Simulation summary

Calculations on Zr4CN3 [Pmmm] with r2SCAN yield an electron-phonon coupling constant λ of 0.653 and an electrons' mean free path at 300 K of 6.125 nm.

Calculations on FeSi-type AlPt with PBEsol yield an electron-phonon coupling constant λ of 0.137 and an electrons' mean free path at 300 K of 17.79 nm.

Calculations on TiMoAgAl [Pmmm] with r2SCAN yield an electron-phonon coupling constant λ of 0.251 and an electrons' mean free path at 300 K of 9.591 nm.

Calculations on ScLa3O [Pm-3m] with r2SCAN yield an electron-phonon coupling constant λ of 0.476 and an electrons' mean free path at 300 K of 4.627 nm.

Calculations on MgScAg2 [Fm-3m] (on the lattice of MgScCu2) with PBEsol yield an electron-phonon coupling constant λ of 0.272 and an electrons' mean free path at 300 K of 9.498 nm.

Calculations on ordered Mo0.375W0.625 [C2] (on the lattice of Nb3W5) with PBEsol yield an electron-phonon coupling constant λ of 0.335 and an electrons' mean free path at 300 K of 13.88 nm.

Calculations on Al2LiTi3 [Cmmm] with r2SCAN yield an electron-phonon coupling constant λ of 0.401 and an electrons' mean free path at 300 K of 3.597 nm.

With r2SCAN, we obtain for In3AuSr2 [Cm] an electron-phonon coupling constant λ of 0.405 and an electrons' mean free path at 300 K of 6.130 nm.

Calculations on Ti2Nb2CN2 [Imm2] (on the lattice of Nb2Mo2CN2) with PBEsol yield an electron-phonon coupling constant λ of 0.550 and an electrons' mean free path at 300 K of 3.525 nm.

Calculations on TiW2 [Cmmm] (on the lattice of W2Mo) with PBEsol yield an electron-phonon coupling constant λ of 0.600 and an electrons' mean free path at 300 K of 4.990 nm.

With r2SCAN, we obtain for HfZr3CN3 [Amm2] (on the lattice of Zr3NbCN3) an electron-phonon coupling constant λ of 0.545 and an electrons' mean free path at 300 K of 7.240 nm.

Calculations on La2GaSn [Amm2] with r2SCAN yield an electron-phonon coupling constant λ of 0.486 and an electrons' mean free path at 300 K of 2.450 nm.

Calculations on ZnPdMg [Amm2] with r2SCAN yield an electron-phonon coupling constant λ of 0.266 and an electrons' mean free path at 300 K of 16.45 nm.

Calculations on TiSi2 [Cmcm] (on the lattice of ZrSi2) with PBEsol yield an electron-phonon coupling constant λ of 0.217 and an electrons' mean free path at 300 K of 9.437 nm.

With PBEsol, we obtain for IrRu [Pmmn] an electron-phonon coupling constant λ of 0.510 and an electrons' mean free path at 300 K of 6.707 nm.

With r2SCAN, we obtain for Ni2YB2C [I4/mmm] (+2.4% biaxial strain in the (100) plane) an electron-phonon coupling constant λ of 0.971 and an electrons' mean free path at 300 K of 3.245 nm.

With r2SCAN, we obtain for IrTaSi2 [Pmc21] an electron-phonon coupling constant λ of 0.466 and an electrons' mean free path at 300 K of 4.474 nm.

Calculations on Ga2Co [P4/mmm] (+2% biaxial strain in the (110) plane) with PBEsol yield an electron-phonon coupling constant λ of 0.353 and an electrons' mean free path at 300 K of 10.54 nm.

With r2SCAN, we obtain for ZnWTi2 [Fm-3m] an electron-phonon coupling constant λ of 0.705 and an electrons' mean free path at 300 K of 3.316 nm.

With r2SCAN, we obtain for TaWMo2P4 [Amm2] an electron-phonon coupling constant λ of 0.255 and an electrons' mean free path at 300 K of 8.956 nm.

Calculations on LaIn [Imma] with PBEsol yield an electron-phonon coupling constant λ of 0.316 and an electrons' mean free path at 300 K of 8.441 nm.

Calculations on ZrNbB4 [Immm] with r2SCAN yield an electron-phonon coupling constant λ of 0.391 and an electrons' mean free path at 300 K of 12.64 nm.

Calculations on CuMoNbZr [F-43m] with r2SCAN yield an electron-phonon coupling constant λ of 0.602 and an electrons' mean free path at 300 K of 3.447 nm.

Calculations on NiTi [Pnma] with PBEsol (remark: doubtful) yield an electron-phonon coupling constant λ of 0.329 and an electrons' mean free path at 300 K of 3.385 nm.